Q: What does r²SCAN give for amorphous In53Ga18Zn15Sn14 oxide (remark: a learned potential made the glass)?
A: The zero-frequency dielectric constant is 14.7.